We ran r2SCAN+rVV10 on a C atom (bonded to H, N and C; one of 2 alike) of intact adsorbed pyridine on hydroxylated α-Al₂O₃(1-102) (4.1 terminal OH/nm², 4.1 bridging OH/nm²) (0.82 nm⁻² coverage) and found that its bonded C–H distance is 1.08 Å, its bonded C–N distance is 1.34 Å, its internuclear distance of the carbon-carbon bond is 1.39 Å and its height z (z = 0 at the top heavy atom of the adsorbate-free surface) is 1.0 Å. We ran r2SCAN+rVV10 on a C atom (bonded to H, 2 C and Ga; one of 3 alike) of intact adsorbed Ga(iPr)3 on α-cristobalite SiO₂(101) surface with 4.9 single silanol groups per nm² (0.61 nm⁻² coverage) and found that its bonded C–H distance is 1.10 Å, its internuclear distance of the carbon-carbon bond is 1.53 Å, its bonded C–Ga distance is 2.00 Å and its height z (z = 0 at the top heavy atom of the adsorbate-free surface) is 2.8 Å. When a C atom (in C8H21N2Si; bonded to 3 H and C; one of 6 alike) of reacted SiH2(NHtBu)2 (split into C8H21N2Si (on O) and H (on Mo)) on Mo(110)-(2×1)-O (θ = 1/2, 3-fold hollow sites) (0.55 nm⁻² coverage) is calculated with r2SCAN+rVV10 (remark: other products may be lower), the bonded C–H distance is 1.09 Å, the internuclear distance of the carbon-carbon bond is 1.52 Å and the height z (z = 0 at the top heavy atom of the adsorbate-free surface) is 2.6 Å. We ran r2SCAN+rVV10 on a C atom (bonded to 2 H, C and Zn, and to Hf of the surface) of intact adsorbed ZnEt2 on fluorinated m-HfO₂(001) with 7.6 bridging F/nm² (0.95 nm⁻² coverage) (remark: one of several forms of this termination; the surface is metastable, as it has a lower form) and found that its bonded C–H distance is 1.10 Å, its internuclear distance of the carbon-carbon bond is 1.54 Å, its bonded C–Zn distance is 2.02 Å, its length of the C-Hf bond to the substrate is 2.64 Å and its height z (z = 0 at the top heavy atom of the adsorbate-free surface) is 1.5 Å.